Simulation summary

Task: estimate the PBE+D3(BJ) result for BiSb3SeTe5 in Cm, No. 8.
Answer: minimum first-shell coordination distance d_min of Sb 2.819 Å and longest Sb–X distance (X = first-shell neighbor) 3.208 Å

Task: estimate the PBEsol result for beta-SbO2 in C2/c, No. 15.
Answer: minimum first-shell coordination distance d_min of Sb 1.989 Å and longest Sb–X distance (X = first-shell neighbor) 2.210 Å

Task: estimate the r²SCAN result for In3AlSb4 in Cm, No. 8.
Answer: minimum first-shell coordination distance d_min of Sb 2.681 Å and longest Sb–X distance (X = first-shell neighbor) 2.858 Å

Task: estimate the PBEsol result for SnGeSb4Se8 in Cm, No. 8.
Answer: minimum first-shell coordination distance d_min of Sb 2.620 Å and longest Sb–X distance (X = first-shell neighbor) 3.211 Å

Task: estimate the PBEsol result for AuSn8Sb in C222, No. 21 (remark: doubtful: the k-mesh, or the interpolation on it, may be too coarse).
Answer: minimum first-shell coordination distance d_min of Sb 3.088 Å and longest Sb–X distance (X = first-shell neighbor) 3.167 Å

Q: What does PBE give for Ge2Sb2Te5 in Cm, No. 8?
A: The minimum first-shell coordination distance d_min of Sb is 2.888 Å and the longest Sb–X distance (X = first-shell neighbor) is 3.334 Å.

Task: estimate the r²SCAN result for In4N2PSb in Cm, No. 8.
Answer: minimum first-shell coordination distance d_min of Sb 2.705 Å and longest Sb–X distance (X = first-shell neighbor) 2.818 Å

Q: What does PBEsol give for In6AlAs5Sb2 in Cm, No. 8?
A: The minimum first-shell coordination distance d_min of Sb is 2.670 Å and the longest Sb–X distance (X = first-shell neighbor) is 2.808 Å.

Task: estimate the r²SCAN result for BaSb2 in P2_1/m, No. 11.
Answer: minimum first-shell coordination distance d_min of Sb 2.903 Å and longest Sb–X distance (X = first-shell neighbor) 2.921 Å

Task: estimate the PBE+D3(BJ) result for TaSbSe5 in Pm, No. 6.
Answer: minimum first-shell coordination distance d_min of Sb 2.599 Å and longest Sb–X distance (X = first-shell neighbor) 2.635 Å

Task: estimate the PBEsol result for Bi2Sb in C2/m, No. 12.
Answer: minimum first-shell coordination distance d_min of Sb 2.929 Å and longest Sb–X distance (X = first-shell neighbor) 3.384 Å

Task: estimate the PBE result for InGaAsSb in Cm.
Answer: minimum first-shell coordination distance d_min of Sb 2.648 Å and longest Sb–X distance (X = first-shell neighbor) 2.867 Å

Task: estimate the rev-vdW-DF2 result for Bi2SbGaTe6 in Cm.
Answer: minimum first-shell coordination distance d_min of Sb 2.974 Å and longest Sb–X distance (X = first-shell neighbor) 3.286 Å

Task: estimate the PBEsol result for Pd3Cd3Sb2 in Pm.
Answer: minimum first-shell coordination distance d_min of Sb 2.698 Å and longest Sb–X distance (X = first-shell neighbor) 3.236 Å

Task: estimate the PBE+D3(BJ) result for NaSb2NbO6 in P4mm (at 4 GPa) (remark: doubtful).
Answer: minimum first-shell coordination distance d_min of Sb 2.006 Å

Q: What does PBEsol give for InGaPSb in Cm, No. 8?
A: The minimum first-shell coordination distance d_min of Sb is 2.611 Å and the longest Sb–X distance (X = first-shell neighbor) is 2.871 Å.